{"compound": "Ca5Zn3", "space_group": "I4/mcm", "system": "isolated Nb impurity", "method": "r²SCAN", "remark": "it replaces Ca", "solution energy E_sol at solute saturation [eV]": 1.72, "relaxation volume ΔV_rel [Å³ per solute atom]": -22.0, "solute magnetic moment [μB]": 1.6}
{"compound": "Cu2HgSnS4", "space_group": "I-42m", "system": "isolated Co impurity", "method": "r²SCAN", "remark": "it replaces Hg", "solution energy E_sol at solute saturation [eV]": 0.18, "relaxation volume ΔV_rel [Å³ per solute atom]": -15.6, "solute magnetic moment [μB]": 2.3}
{"compound": "YNi2Si", "space_group": "Pnma", "system": "isolated P impurity", "method": "r²SCAN", "remark": "it replaces Si", "solution energy E_sol at solute saturation [eV]": 1.02, "relaxation volume ΔV_rel [Å³ per solute atom]": -2.5}
{"compound": "ε-FeSi", "space_group": "P2_13", "system": "isolated Co impurity", "method": "r²SCAN", "remark": "it replaces Fe", "solution energy E_sol at solute saturation [eV]": 0.09, "relaxation volume ΔV_rel [Å³ per solute atom]": -0.7, "solute magnetic moment [μB]": 0.4}
{"compound": "Co2B", "space_group": "I4/mcm", "system": "isolated Cu impurity", "method": "r²SCAN", "remark": "it replaces Co", "solution energy E_sol at solute saturation [eV]": 0.74, "relaxation volume ΔV_rel [Å³ per solute atom]": 0.8}
{"compound": "A15 Nb3Ge", "system": "isolated As impurity", "method": "r²SCAN", "remark": "it replaces Ge", "solution energy E_sol at solute saturation [eV]": 0.11, "relaxation volume ΔV_rel [Å³ per solute atom]": -0.7}
{"compound": "W5Si3", "space_group": "I4/mcm", "system": "isolated Sb impurity", "method": "r²SCAN", "remark": "it replaces Si", "solution energy E_sol at solute saturation [eV]": 2.57, "relaxation volume ΔV_rel [Å³ per solute atom]": 8.6}
{"compound": "Heusler ScPd2Ga", "system": "isolated Si impurity", "method": "r²SCAN", "remark": "it replaces Ga", "solution energy E_sol at solute saturation [eV]": 0.54, "relaxation volume ΔV_rel [Å³ per solute atom]": -2.1}
{"compound": "tetragonal HfH2", "system": "isolated Cu impurity", "method": "r²SCAN", "remark": "it replaces Hf", "solution energy E_sol at solute saturation [eV]": 2.27, "relaxation volume ΔV_rel [Å³ per solute atom]": -3.5}
{"compound": "full-Heusler Co2MnSi", "system": "isolated Ga impurity", "method": "r²SCAN", "remark": "it replaces Si", "solution energy E_sol at solute saturation [eV]": -0.05, "relaxation volume ΔV_rel [Å³ per solute atom]": 1.8}
{"compound": "Co3B", "space_group": "Pnma", "system": "isolated Au impurity", "method": "r²SCAN", "remark": "it replaces Co", "solution energy E_sol at solute saturation [eV]": 1.49, "relaxation volume ΔV_rel [Å³ per solute atom]": 7.4}
{"compound": "PbOsO3", "space_group": "Fd-3m", "system": "isolated Ge impurity", "method": "r²SCAN", "remark": "it replaces Os", "solution energy E_sol at solute saturation [eV]": 0.38, "relaxation volume ΔV_rel [Å³ per solute atom]": -3.3}
{"compound": "Fe4Pt", "space_group": "I4/m", "system": "dilute S solute", "method": "r²SCAN", "remark": "it replaces Fe", "solution energy E_sol at solute saturation [eV]": 1.84, "relaxation volume ΔV_rel [Å³ per solute atom]": 3.2}
{"compound": "Rh4Si5", "space_group": "P2_1/m", "system": "isolated As impurity", "method": "r²SCAN", "remark": "it replaces Si", "solution energy E_sol at solute saturation [eV]": 0.58, "relaxation volume ΔV_rel [Å³ per solute atom]": 2.6}
{"compound": "CePd2Si2", "space_group": "I4/mmm", "system": "dilute As solute", "method": "r²SCAN", "remark": "it replaces Si", "solution energy E_sol at solute saturation [eV]": 0.57, "relaxation volume ΔV_rel [Å³ per solute atom]": 3.7}
{"compound": "Y5Si4", "space_group": "Pnma", "system": "isolated P impurity", "method": "r²SCAN", "remark": "it replaces Si", "solution energy E_sol at solute saturation [eV]": 0.67, "relaxation volume ΔV_rel [Å³ per solute atom]": -2.6}
{"compound": "TaW3", "space_group": "Fm-3m", "system": "isolated Al impurity", "method": "r²SCAN", "remark": "it replaces W", "solution energy E_sol at solute saturation [eV]": 0.84, "relaxation volume ΔV_rel [Å³ per solute atom]": -0.3}
{"compound": "Zr3V3C", "space_group": "Fd-3m", "system": "isolated Hf impurity", "method": "r²SCAN", "remark": "it replaces Zr", "solution energy E_sol at solute saturation [eV]": 0.02, "relaxation volume ΔV_rel [Å³ per solute atom]": 0.5}
{"compound": "Nb3Si", "space_group": "I-4", "system": "dilute boron dopant on a silicon site", "method": "r²SCAN", "solution energy E_sol at solute saturation [eV]": 0.82, "relaxation volume ΔV_rel [Å³ per solute atom]": -7.3}
{"compound": "LiTbGe", "space_group": "P-62m", "system": "isolated As impurity", "method": "r²SCAN", "remark": "it replaces Ge", "solution energy E_sol at solute saturation [eV]": -0.09, "relaxation volume ΔV_rel [Å³ per solute atom]": -2.6}
{"compound": "Zr5Pb3S", "space_group": "P6_3/mcm", "system": "isolated Mn impurity", "method": "r²SCAN", "remark": "it replaces S", "solution energy E_sol at solute saturation [eV]": 0.26, "relaxation volume ΔV_rel [Å³ per solute atom]": 0.9, "solute magnetic moment [μB]": 2.3}
{"compound": "HgTe", "space_group": "F-43m", "system": "dilute Ni solute", "method": "r²SCAN+rVV10", "remark": "it replaces Hg", "solution energy E_sol at solute saturation [eV]": 0.82, "relaxation volume ΔV_rel [Å³ per solute atom]": -27.6, "solute magnetic moment [μB]": 1.0}
{"compound": "η-Mn3N2", "space_group": "I4/mmm", "system": "isolated Sb impurity", "method": "r²SCAN", "remark": "it replaces Mn", "solution energy E_sol at solute saturation [eV]": 2.95, "relaxation volume ΔV_rel [Å³ per solute atom]": 8.9}
{"compound": "Mn3IrGe", "space_group": "P2_13", "system": "isolated Ga impurity", "method": "r²SCAN", "remark": "it replaces Ge", "solution energy E_sol at solute saturation [eV]": -0.08, "relaxation volume ΔV_rel [Å³ per solute atom]": 0.5}